Calculated properties

melt-quenched amorphous Sn0.44In0.21Ga0.18Al0.17O1.72 | r2SCAN+rVV10 (remark: a learned potential made the glass) | ρ: 5.921 g cm⁻³ | Young's modulus of elasticity: 131.436 GPa | average coordination number of the cations: 5.358 | mean nearest-neighbour bond distance: 2.023 Å | energy of formation ΔEf: -2.020 eV per atom